When KPt$_{7}$(CN)$_{15}$ (C2, No. 5) is calculated with HSE06, on the structure from r2SCAN, the ε$_{∞}$ (HSE06) is 3.21. When Ti$_{3}$B$_{4}$ (Immm, No. 71) is calculated with r2SCAN, the volume per atom is 9.7 A^3/atom. We ran r2SCAN on Ba(ClO$_{3}$)$_{2}$·H$_{2}$O (C2/c, No. 15) and found that its calculated density is 3.25 g/cc, its E$_{compound}$ − E$_{competing}$ phases is 97 meV/atom and its energy of cohesion is 3.35 eV/atom. In the lab, it shows a density of 3180 kg/m³, or 3.18 g/cm³ (293 K). We ran PBEsol on LiGa$_{2}$Al (P4/mmm, No. 123) and found that its ρ(300 K) is 5.9 μΩ-cm. When Li$_{2}$TbTl (Fm$\bar{3}$m, No. 225) (temperature: 300) is calculated with scattering in proportion to the density of states in PBEsol with spin-orbit coupling, the thermopower of the undoped material at room temperature with DOS-proportional scattering is 9 μV/K. When KCuO$_{3}$ (Pm$\bar{3}$m, No. 221) is calculated with r2SCAN, from the Fermi surface, the mean plasma energy ħω_p is 4.39 eV. We ran r2SCAN+rVV10 on CsAlTiO$_{4}$ (I$\bar{4}$, No. 82) and found that its net magnetization is 0.00 μB per atom. When Pb2TeI2 (P-3m1) is calculated with HSE06, the theoretical energy band gap is 1.99 eV. We ran DD-r2SCANH with spin-orbit coupling on K2NaInAs2 (Ibam) and found that its lowest direct band-to-band transition energy minus band gap in DD-r2SCANH is 0.00 eV. We ran r2SCAN on KAg2As (Pmmn) and found that its volume per atom is 25.6 A^3/atom. We ran r2SCAN+rVV10 on TaSCl$_{2}$ (C2/m, No. 12) and found that its net magnetization is 0.00 μB per atom. We ran r2SCAN on Rb$_{2}$W$_{4}$O$_{13}$ (P2, No. 3) and found that its hydrostatic charge constant (d$_{h}$) is 8.5 pC/N, its minimum principal piezoelectric strain coefficient for a field along the polar axis is -18.2 pC/N, its max. piezoelectric shear coefficient d$_{shear}$ is 42.0 pC/N and its maximum thickness-shear electromechanical coupling coefficient k² is 18.5 %. We ran r2SCAN on PtCd (P4/mmm, No. 123) and found that its ρ(300 K) is 3.7 μΩ-cm. When CuPt-ordered InGaAs2 (R3m) is calculated with HSE06, the theoretical smallest direct band-gap energy E$_{g}$,dir is 0.50 eV. Measurements on Ga0.5In0.5As (alloy, F-43m) find a band gap of 0.72 eV (polycrystal, 300 K, direct, n = 5e16 to 2.5e18 cm-3, photoconductivity). When OsSbP (P2$_{1}$/c, No. 14) is calculated with r2SCAN, the calculated density is 10.52 g/cc, the E$_{compound}$ − E$_{competing}$ phases is 78 meV/atom and the energy of cohesion is 4.91 eV/atom. We ran r2SCAN+rVV10 on ZrP2O6F2 (P-3m1) and found that its heat of formation is -2.98 eV/atom.